Simulation summary

We ran MS0 on SbVO4 (Cmc2_1, No. 36) and found that its ΔE_f is -1.96 eV atom⁻¹.

When a (100)-oriented film of Ir2SrSi2 (roughly 8 angstroms thick, using the ordered phase's crystallographic axes, outermost iridium atoms replaced by nickel) is calculated with PBEsol, the mean density of states in a window of roughly ±0.2 eV centred on E_F is 0.661 states/eV per atom.

When Al4CuPdCa2(010) surface (Amm2, No. 38) (slab thickness = 8.3 Å) is calculated with r²SCAN, the E_surf is 1.31 J m⁻².

We ran PBEsol on a (0001)-oriented film of Zn2PdMg4 (roughly 7 angstroms thick, using the ordered phase's crystallographic axes, outermost magnesium atoms replaced by indium) and found that its ⟨d_NN⟩ is 2.757 Å, its z_max − z_min of the atomic positions is 5.652 Å and its first-neighbor distance from a substitutional site to the film's host atoms is 2.751 Å.

When the (100) surface of InGa4P2As3 (I-4m2) (4.0 Å film) is calculated with HSE06, the E_surf is 0.54 J m⁻².

When the point defect Fe_Hg in zinc blende HgSe (F-43m, No. 216) (1/27 substitution) is calculated with r²SCAN (remark: doubtful: the moment doesn't fit the electron count, so bands are partly filled on this k-mesh), the total magnetic moment per cell is 4.25 μB and the maximum spin magnetic moment on a single atom is 3.530 μB.

When the neutral point defect Va_C (site 6 of 6) in V2WNb3C6 (Pm, No. 6) (24-atom supercell, elemental reference states) is calculated with PBEsol, the formation energy E_f is 0.14 eV.

When FeAcSrO4 (I4mm, No. 107) is calculated with HSE06, the maximum spin magnetic moment on a single atom is 4.112 μB.